Computed values

Q: What does LDA give for Pt2NCl (P-4m2) (remark: doubtful: it includes the strain energy of another functional's geometry)?
A: The heat of formation is 0.13 eV/atom.

Q: What does PET-OMat-S (machine-learned potential) give for Cr2WHfN4 (P3m1, No. 156)?
A: The heat of formation is -0.66 eV/atom.

Task: estimate the PBE result for ordered Ga0.75Al0.25As (P3m1, No. 156).
Answer: heat of formation -0.37 eV/atom

Q: What does PBEsol give for TaMo3N2 (C2/m, No. 12) (remark: doubtful: it includes the strain energy of another functional's geometry)?
A: The heat of formation is -0.58 eV/atom.